{"compound": "Sc solute at the bcc Mo Σ17(530)[001] STGB", "system": "solute in place of Mo, solute density per area 1.15 nm⁻²", "method": "r2SCAN + Landauer transport", "remark": "this method missed its lab check on pure metals' clean boundaries; may not be converged", "excess specific resistance relative to the clean boundary [fΩ m²]": 0.055, "resistance-area product [fΩ m²]": 0.916, "R̄ [%]": 52.3, "areal Landauer conductance [×10¹⁵ S/m²]": 0.5711}
{"compound": "bare AlN(10-10)", "system": "band of the antisymmetric Al-N stretch of N bonded to three Al and Hf (mixed with the Hf-N stretch of N bonded to three Al and Hf; the highest in wavenumber of 3 such; one mode per cell) at the reacting site after the step Hf(NMe2)4 → Hf(NMe2)3* + NMe2*, 0.9 nm² cell", "method": "r2SCAN+rVV10", "remark": "the product may have lower forms", "harmonic vibrational wavenumber ν̃ [1/cm]": 781, "ν̃_harm with H replaced by ²H [1/cm]": 779}
{"compound": "free-standing (101) slab of tetragonal (P42/nmc) ZrO2 with 6 cation layers", "system": "3.6 × 3.6 × 5.2 Å indexing cell, 2 H2O per face, 2 Zr replaced by Gd and 1 missing O per 45 Å² cell, dopants in the middle layers", "method": "one-shot HSE06 on r2SCAN+rVV10 orbitals and geometries", "remark": "not checked against measurements; sensitive to the arrangement of H; the k-mesh can miss a band edge; 4f levels left out", "ionization energy (IE) on the side with the higher vacuum energy [eV]": 7.69, "depth of the valence band maximum below the lower of the two surface vacuum levels [eV]": 7.30, "χ (face with higher E_vac) [eV]": 2.22, "lower-vacuum-level-side electron affinity [eV]": 1.84, "theoretical band-gap energy (counting any surface states) [eV]": 5.47}
{"compound": "short-circuited W(110)/Pca2_1-Hf0.5Zr0.5O2(001)/W(110) heterostructure", "system": "8 cation layers thick, ordered alloy, bcc W strained to match the film, abrupt single-domain model, polarization referenced to cubic fluorite, top interface with all outermost cations replaced by Al and 1/2 O removed per outermost cation, polarization pointing toward that interface", "method": "LDA on r2SCAN+rVV10 geometries", "remark": "not checked against measurements", "electric field across the film thickness (negative when opposing the polarisation) [MV/cm]": 0.6}
{"compound": "adsorbate-free Ru(0001)", "system": "intact adsorbed Co(CO)3(NO), adsorbed at a surface density of 0.99 × 10¹⁴ per cm²", "method": "r2SCAN on r2SCAN+rVV10 geometries", "remark": "partly dissociated, with a bond stretched by over 18%", "work function after adsorption [eV]": 5.50}
{"compound": "reaction Ru(EtCp)2* → Ru(cyclo[C(CHCH3)CHCHCHCH])(EtCp)* + H* on Al-terminated RuAl(100) precovered with 22.3 Ru per nm²", "system": "periodic surface cell of 1.61 square nanometres", "method": "RPBE//rev-vdW-DF2", "remark": "the search may have missed a lower arrangement of the layer", "transition-state energy relative to the gas-phase reactant [eV]": -1.86}
{"compound": "the reaction Ir(CH2CHCH2)(CH2CCH2)* → Ir(CH2CHCH2)* + CH2CCH2* on Si-terminated IrSi(011) (axes b < a < c) precovered with 15.3 Si per nm²", "system": "1.57 nm² cell", "method": "RPBE//rev-vdW-DF2", "remark": "this method puts whole depositions too far uphill; the surface itself rearranges; an adsorbed state may be short-lived; the layer is metastable", "ΔE of reaction with adsorbates at infinite separation [eV]": -1.41}
{"compound": "a Ge dangling bond (backed by two Si and one Ge) near the interface of SiO2 on relaxed Si0.75Ge0.25(001)", "system": "1.4 Å into the Si0.75Ge0.25 from interface 1, total charge 0, reaction: Ge• + HF → Ge-F + H", "method": "LC-ωPBE + transition-state theory with a kT/h prefactor", "remark": "one path at one site in one model; the released atom ends up bonded, not free; not checked against measurements", "log10 of the ZPE-corrected forward rate constant in s⁻¹ at 125 °C": -9.2, "log10 of the ZPE-corrected forward rate constant in s⁻¹ at 400 °C": 0.0, "decadic logarithm of the ZPVE-corrected rate constant of the reverse reaction in s⁻¹ at 125 °C": -3.0, "decadic logarithm of the ZPVE-corrected rate constant of the reverse reaction in s⁻¹ at 400 °C": 3.8}
{"compound": "adsorbate-free Co(0001)", "system": "band of the C-C stretch of CH bonded to two C (mixed with the bend of CH bonded to two C; bend of CH bonded to two C and two Co; the 3rd highest in wavenumber of 4 such; one mode per cell) at the reacting site after the step aniline → NHPh* + H* (aniline dissociates at a bond to H), slab model with a cell area of 0.8 nm²", "method": "rev-vdW-DF2", "remark": "such values missed their lab check in r2SCAN+rVV10; the product may have lower forms", "harmonic vibrational wavenumber ν̃ [1/cm]": 978}
{"compound": "single Pd adatom on monolayer MoTe2", "system": "unreacted with the surface", "method": "PBEsol", "remark": "the same calculation in r2SCAN+rVV10 missed its lab check", "energy released on adsorbing a free atom from vacuum (positive if exothermic) [eV]": 2.95}
{"compound": "Ho-substituted polar orthorhombic Hf0.5Zr0.5O2 with Ho on 18.8% of cation sites and 4.69% of the O sites vacant to compensate it", "system": "fully relaxed, single Hf13Zr13Ho6O61 SQS", "method": "PBEsol", "remark": "not checked against measurements; the polar phase is strongly distorted; a more distorted form of the stress-free polar phase is lower", "ε_∞ (mean)": 5.09}
{"compound": "HI* → H* + I* elementary step on the (112) facet of tetragonal MoSi2 (Si termination, 6.5 I/nm² precoverage)", "system": "periodic surface cell of 1.24 square nanometres", "method": "optB88-vdW//rev-vdW-DF2", "remark": "the same calculation in rev-vdW-DF2 missed its lab check on clean surfaces' barriers; the layer has a lower arrangement that the search missed; the surface itself rearranges", "transition-state energy relative to the gas-phase reactant [eV]": 0.06, "E_TS(covered) − E_TS(clean), both relative to the gas phase [eV]": 0.36}
{"compound": "adsorbate-free anatase TiO2(101)", "system": "ordered monolayer of the carboxylic acid C7H5F9O2 (R-COOH → RCOO* + H*, R = 1H,1H,2H,2H-perfluorohexyl, H* on a surface anion), Γ = 2.07 molecules nm⁻², 2/cell", "method": "BEEF-vdW on rev-vdW-DF2 geometries", "remark": "not checked against measurements", "per-molecule reaction energy ΔE_r (from the uncoated surface and gaseous reactant, ΔE_r < 0 favorable) [eV]": -1.39}
{"compound": "the aqueous cleavage of the Ti-O bond of Ti(OH)2F-OTi(OH)3 (a cluster model of TiO2) by HF with H3O⁺", "system": "3 further explicit waters, etchant at 1 mol/L, its parts already together, a path on which the metal first binds the new group", "method": "ωB97M-V/SMD//B3LYP-D4", "remark": "this method missed its lab check; the metal has fewer neighbors than in many solids, so may react far more easily than its film; the metal may hold too few waters; ωB97M-V's barriers on metals are below measured ones; forms with a further bridge, which can be much lower, were left out", "largest free energy barrier at 25 °C measured from the reactants or any preceding minimum [kJ/mol]": 54.1, "decadic logarithm of the Eyring–Polanyi rate per bond in s⁻¹ at 25 °C with the pre-formed etchant complex at 1 mol dm⁻³": 3.3}
{"compound": "IrO2", "space_group": "P42/mnm", "system": "Ag interstitial", "method": "PBEsol on r2SCAN geometries", "remark": "not checked against measurements", "dissolution energy of Ag, referenced to bulk Ag [eV]": 5.86}
{"compound": "a-SiC:H with 42 at.% H (modeled as Si40C44H60)", "system": "reaction Si-C + CH3OH → Si-OCH3 + H-C of one molecule with one Si-C bond, one representative site: d(Si–C) = 1.89 Å, attacked Si neighbors 4 C, leaving C neighbors 2 H + 2 Si, ∠Si–C–X = 105°, 107°, 115° from this bond", "method": "r2SCAN on r2SCAN+rVV10 geometries", "remark": "barely checked against measurements; the glass is a bond-switching model; probably about 0.2 eV too low, to judge by coupled cluster on molecules; the highest of 2 saddles; a higher saddle may lie on the way", "relative TS energy ΔE_TS (w.r.t. the gas-phase reactant and guest-free glass) [eV]": 3.71, "transition-state energy above the molecule's lowest state beside the bond [eV]": 3.22}